Simulation summary

Crystal & Symmetry & System & Functional & Remark & Result \\
\hline
Co$_2$GeMn & Fm$\bar{3}$m & Sn$_{\mathrm{Ge}}$ defect, site fraction 1/8 & r2SCAN & - & N(E) within ~0.4 eV of E$_F$ 0.402 states/eV per atom; spin polarization ratio near the Fermi energy 49.52 %; total magnetic moment per cell 40.3 μB; highest spin moment of any atom 3.301 μB \\
Ti6CoSb2 & P-62m & - & PBEsol & - & N(E) within ~0.4 eV of E$_F$ 0.998 states/eV per atom \\
CuPt$_2$Si$_2$Sr & P$\bar{3}$m1 & - & r2SCAN & - & N(E) within ~0.4 eV of E$_F$ 0.315 states/eV per atom \\
CSc$_3$Si & Pm$\bar{3}$m & Va$_{\mathrm{C}}^{0}$ defect, 35-atom host supercell & HISS & - & N(E) within ~0.4 eV of E$_F$ 0.508 states/eV per atom \\
AgGa$_7$ & Fm$\bar{3}$m & Ga$_{\mathrm{i}}^{0}$ defect, 32-atom host supercell & LDA & - & N(E) within ~0.4 eV of E$_F$ 0.385 states/eV per atom \\
O$_4$WY & C2/c & - & PBEsol & - & N(E) within ~0.4 eV of E$_F$ 0.459 states/eV per atom \\
full-Heusler AlCo$_2$Mn & - & Cu$_{\mathrm{Co}}$ defect, 12.5% Cu doping & LDA & - & N(E) within ~0.4 eV of E$_F$ 0.654 states/eV per atom; spin polarization ratio near the Fermi energy 49.45 %; total magnetic moment per cell 16.27 μB; highest spin moment of any atom 2.593 μB \\
BiIn$_2$Pt$_9$ & P4/mmm & Va$_{\mathrm{Pt}}^{0}$ defect (site 2 of 4), 24-atom host supercell & HSE06 & - & N(E) within ~0.4 eV of E$_F$ 0.340 states/eV per atom \\
Mn$_2$NPY & Cmcm & La$_{\mathrm{Y}}$ defect, site fraction 1/6 & r2SCAN & doubtful: it relaxed to a cell whose proportions differ from the given one's by over 8% & N(E) within ~0.4 eV of E$_F$ 0.454 states/eV per atom; spin polarization ratio near the Fermi energy 8.91 %; total magnetic moment per cell 31.67 μB; highest spin moment of any atom 2.510 μB \\
B$_6$Rh$_8$Sr$_3$ & Fmmm & Ga$_{\mathrm{B}}$ defect (5-fold site), site fraction 1/12 & HISS & - & N(E) within ~0.4 eV of E$_F$ 0.190 states/eV per atom \\
RhV$_7$ & I4/mmm & Mo$_{\mathrm{V}}$ defect (next to 1 Rh and 13 V), site fraction 1/28 & HSE06 & - & N(E) within ~0.4 eV of E$_F$ 0.686 states/eV per atom \\
Ga$_2$Mg$_2$Pt$_3$ & R$\bar{3}$m & In$_{\mathrm{Ga}}$ defect, site fraction 1/14 & PBEsol & - & N(E) within ~0.4 eV of E$_F$ 0.242 states/eV per atom \\